DFT results

Within rev-vdW-DF2//r2SCAN+rVV10, the reaction N-AlMe(OiPr)* + N → N-Al(OiPr)(CH2)* + NH (hydrogen abstraction by a radical; following N-H* + AlMe2(OiPr) → N-AlMe(OiPr)* + CH4; the grafted Al is bonded to one N and one NH2 of the surface) on AlN(10-10), with one NH2 on each top Al and one H on each top N (0.93 nm² cell) (remark: not checked against measurements; no other adsorption site was searched) is found to have a pre-reaction adsorption energy (negative = energetically favorable) of -0.24 eV. Within r2SCAN+rVV10, As substituting for Se in free-standing monolayer 2H-WSe$_2$ (remark: depends on the cell's size; a carrier spreads over the cell; not checked against measurements) is found to have a q = 0 formation energy w.r.t. solid As and solid Se of 1.74 eV. Within LAK + defect scattering theory, Sn on Si's site in CoSi2 in Fm-3m (remark: not checked against measurements) is found to have a Δρ$_0$/c in the dilute limit of 1.35 μΩ cm per at.%. regular In-O bond near the a-Al$_2$O$_3$/a-InGaZn$_4$O$_7$ interface (2.0 Å into the amorphous InGaZn4O7 from interface 2, total charge 0, reaction: In-O + H2O → In-OH + H-O) was studied in HISS (remark: one path at one site in one model; more than one step, with one saddle converged; not checked against measurements), where its energy barrier from the initial state to the transition state equals 0.52 eV and its E$_{TS}$ − E$_{FS}$ equals 0.67 eV. Within r2SCAN+rVV10, the reaction Ga(CH3)3(g) + H* → Ga(CH3)2* + CH4(g) (exchange with a surface group; the two bonds swap partners) at a surface Si atom on hydrogen-terminated Si(110) surface (computational cell spanning 1.25 nm^2) (remark: its k-points omit Γ, so the gap may be too wide) is found to have a highest occupied level of the slab relative to the vacuum level before the reaction of -5.30 eV, an E$_{LUMO}$ − E$_{vac}$ of the slab before reaction of -3.23 eV and a vacuum-referenced highest occupied level of the reacted slab once any volatile product has desorbed of -5.09 eV. Within HISS, an O vacancy near the interface of monoclinic HfO$_2$(001) on amorphous SiO$_2$ (2.5 Å into the monoclinic HfO2 from interface 1, total charge 0, reaction: among the atoms of the O vacancy + H2, a step that breaks Hf-H and forms Hf-H and Hf-H) (remark: one path at one site in one model; a more direct path may be much lower; a doubtful saddle; no saddle lies above both ends; not checked against measurements) is found to have a transition-state energy relative to the isolated neutral site and gas-phase H$_2$ of 0.27 eV. non-polar orthorhombic (Pbcn) Hf0.5Zr0.5O2 with S on 3.12% of the anion sites (zero external stress, random alloy modelled by one Hf$_{16}$Zr$_{16}$O$_{62}$S$_2$ SQS) was studied in r2SCAN+rVV10, where its Hf effective coordination number equals 5.6, its mean bond length at Hf sites equals 2.084 angstrom, its Zr effective coordination number equals 5.7, its mean bond length at Zr sites equals 2.102 angstrom, its O effective coordination number equals 2.9 and its mean bond length at O sites equals 2.091 angstrom. the fragmentation of an isolated AlH(OH) molecule into AlH⁻ and OH upon electron attachment was studied in CCSD(T)//ωB97X-D3(BJ) (remark: not checked against measurements), where its reaction threshold energy from thermochemistry at 0 K equals 3.81 eV. Within LAK on r2SCAN geometries, an H atom (of a hydroxyl; nearest O at 0.985 and 1.70 Å; its O has Ga at 1.91 Å (which has 5 O), Ga at 2.03 Å (5 O), In at 2.63 Å (7 O)) at interstitial H (charge -1; as a hydroxyl; nearest metals Ga at 2.5 Å, Ga at 2.5 Å, Ga at 2.5 Å, In at 2.5 Å and Ga at 3.1 Å) in amorphous indium-gallium oxide (1:1 In:Ga) (remark: such values missed their lab check, which had only other elements; a learned potential made the glass; metals trap two of the electrons, and in HSE06 such forms are almost never as stable as charge +1; includes a lasting rearrangement of the glass) is found to have a quadrupolar coupling C_Q(²H) of 0.224 MHz and a quadrupolar asymmetry of 0.07. Within ωB97M-V//ωB97X-D3(BJ), the gas-phase protolysis MoF5 + HI → MoF4I + HF (remark: this method missed its lab check on activation energies) is found to have a ΔH‡(298 K) relative to separated reactants on the doublet surface of 15.2 kJ/mol. Within PBE0-D3(BJ)//ωB97X-D3(BJ), gaseous OsOF3 (name: trifluorooxoosmium) (remark: not checked against measurements) is found to have a vertical ionization energy of 11.28 eV, an IE_ad of 10.47 eV, a vertical electron affinity of 2.92 eV, an EA_adiab of 3.29 eV and an anion VDE of 3.69 eV. Within rev-vdW-DF2 on r2SCAN+rVV10 geometries, single-atom Pb on a free-standing graphene monolayer with a C divacancy (remark: the same calculation in r2SCAN+rVV10 missed its lab check) is found to have an E$_{sheet}$ + E$_{free}$ atom − E$_{sheet}$+atom at the most stable site of 2.72 eV and an energy of the most strongly bound site measured from the adatom state on the pristine sheet of -2.25 eV.